Simulation summary

- Se2S (P21): GLLB-SC (remark: doubtful) mean electron effective mass 0.76 electron masses
- lanthanum yttrium bismuth telluride La2YBiTe2 (Imm2, No. 44): r2SCAN calculated band gap 0.0 eV
- intermetallic Pd3Bi (I4/mmm, No. 139): PBEsol bulk modulus 152 GPa
- BaIn2 (Imma): r2SCAN elastic Debye temperature 206.7 K
- intermetallic Sc4Pt2PdLi (R-3m, No. 166): PBEsol density of states within about 0.2 eV of the Fermi level 0.813 states/eV per atom
- calcium tin oxide Ca4Sn3O10 (I4/mmm, No. 139): PBEsol volume 13 Å³ per atom
- Hf2Ir (I4/mcm): r2SCAN density of states within about 0.2 eV of the Fermi level 0.813 states/eV per atom
- Mg3Be4S3Te4 (R3m): PET-OMat-S (machine-learned potential) (remark: without LO-TO splitting) highest zone-center phonon frequency 599 cm⁻¹